Calculated properties

We ran rev-vdW-DF2 on Ru(cyclo[CH2CHCHCHCHCH]) adsorbed on Ru(0001) precovered with 9.8 O per nm² (A = 1.02 nm²) (remark: this method missed its lab check on clean surfaces; it binds differently on the clean surface) and found that its E_ads − E_ads(clean surface), positive if weaker is 0.42 eV.
When BH2 on Mo(110) with 2.9 preadsorbed (CH3)3CN per nm² (A = 1.75 nm²) is calculated with rev-vdW-DF2 (remark: this method missed its lab check on clean surfaces; the clean surface's cell may differ in width), the E_ads − E_ads(clean surface), positive if weaker is 0.09 eV.